formula & space group & system & method & remark & result \\
\hline
NaAgSe & P4/nmm & - & GGA-PBEsol & - & formation energy -0.6 eV per atom \\
RuCoZnSi & F-43m & - & SevenNet-l3i5 (machine-learned potential) & - & bulk modulus 211 GPa \\
TiMoSe₂S₂ & P-6m2 & superlattice, 2/2 stacking & r²SCAN+rVV10 & - & computed band gap 0.0 eV \\
Ta4NbVN6 & P-6 & 2 + 2 superlattice & SevenNet-0 (machine-learned potential) & - & formation energy -0.9 eV per atom \\
Ir₂Cu₃Ni₃ & P2/m & superlattice, 3/3 stacking & GGA-PBE & - & formation energy 0.1 eV per atom \\
SbAsSSeI2 & Pm & 1 + 1 superlattice & DFT-LDA & - & mean electron effective mass 0.27 electron masses \\
Bi₂Te₃ & - & free-standing 2D crystal, two monolayers in the same orientation, tellurium above tellurium & PBE+D3(BJ) & - & binding energy of the two layers 0.229 J/m² \\
CuI & - & free-standing 2D crystal & r²SCAN+D3(BJ) & - & electron affinity 2.4 eV \\
PdPtGeSi & Pmn2₁ & superlattice, 2/2 stacking & GGA-PBE & - & density of states within about 0.4 eV of the Fermi level 0.259 states/eV per atom \\
GeBi₂SeTe₃ & - & free-standing 2D crystal, bilayer, one layer rotated by 180°, Se over deeper-lying Te & HSE03 & doubtful: the step to a band edge, which was taken from another method's bands, may not hold here & work function 4.1 eV \\
wurtzite MgO & - & - & PBEsol+D3(BJ) & - & hole mass (harmonic mean over directions) 0.990 m_e \\
PtCd₂Zn & Pmm2 & - & r²SCAN & - & computed band gap 0.0 eV \\
SnSSe & - & free-standing 2D crystal, two monolayers in the same orientation, selenium above selenium & r²SCAN+D3(BJ) & doubtful & electron affinity 5.6 eV \\
ordered Cd₀.₇₅Zn₀.₂₅Te₀.₂₅S₀.₂₅Se₀.₅ & Pm & superlattice, 3/3 stacking & GGA-PBE & doubtful: it includes the strain energy of another functional's geometry & formation energy -0.6 eV per atom \\
TaWSe₂S₂ & P-6m2 & superlattice, 2/2 stacking & rev-vdW-DF2 & - & density 8.155 g/cm³; mean distance to the nearest neighbour 2.511 Å; lattice constant a 3.310 Å; lattice constant c 12.59 Å; mean distance from S to its 3 nearest neighbours 2.474 Å; mean distance from Se to its 3 nearest neighbours 2.547 Å \\
ZnPbHg₂S₂Te₂ & P3m1 & superlattice, 2/2 stacking & GGA-PBE & - & volume 32 Å³ per atom \\
ordered Cd₀.₅Mg₀.₂₅Zn₀.₂₅S₀.₅Se₀.₅ & P3m1 & superlattice, 1/1 stacking & GGA-PBEsol & - & density 4.549 g/cm³; mean distance to the nearest neighbour 2.450 Å; lattice constant a 4.105 Å; lattice constant c 13.42 Å; mean distance from Zn to its 4 nearest neighbours 2.447 Å; mean distance from Mg to its 4 nearest neighbours 2.513 Å \\
PdAuSn4Bi4 & P2221 & 2 + 2 superlattice & GGA-PBEsol & - & computed band gap 0.0 eV \\
Fe4Sb2TeSe & P-6m2 & 1 + 1 superlattice & r²SCAN & doubtful: it includes the strain energy of another functional's geometry & formation energy 0.2 eV per atom \\
InGaAl2P4 & Pm & 1 + 1 superlattice & GW (G₀W₀@PBE) & - & computed band gap 2.1 eV \\
Li₄TeSeO₆ & P1 & superlattice, 1/1 stacking & DFT-LDA & - & density 4.047 g/cm³; mean distance to the nearest neighbour 1.843 Å; lattice constant a 5.207 Å; lattice constant b 5.337 Å; lattice constant c 6.064 Å; mean distance from Te to its 3 nearest neighbours 1.894 Å \\
LuAuSn & P6₃mc & - & DFT-LDA & - & density of states within about 0.4 eV of the Fermi level 0.161 states/eV per atom \\
PbI2 & - & sheet, two layers, turned 180°, I over a deeper I & PET-OMAD-S+D3(BJ) (machine-learned potential) & - & binding energy of the two layers 0.323 J/m² \\
ordered CsTaSe₁.₅S₁.₅ & P3m1 & superlattice, 2/2 stacking & r²SCAN & - & formation energy -1.3 eV per atom \\